Calculated properties

low-density a-InGaZnO4 model with ρ = 5.24 g·cm⁻³, O atom (bonded to 2 Ga and 1 Zn; 3.50 Å from the defect) at an O vacancy holding one H (charge -1; as H on metal; the missing O was bonded to 1 In and 2 Zn; nearest metals Zn at 1.9 Å, In at 2.4 Å, Zn at 2.8 Å, Ga at 3.2 Å and Ga at 3.4 Å); HSE06 on r²SCAN geometries (remark: such values missed their lab check; a learned potential made the glass; metals trap two of the electrons, and in HSE06 such forms are almost never as stable as charge +1); ¹⁷O C_Q 6.11 MHz